CaRh₆Sn₃Si (P6̄m2) was studied in DFT (r2SCAN), where its G-modulus equals 68.3 GPa, its Young's modulus equals 180 GPa, its negative ratio of transverse to axial strain equals 0.32, its mass per unit volume equals 9.18 g cm⁻³, its bulk modulus equals 162 GPa and its universal anisotropy index A^U equals 0.32.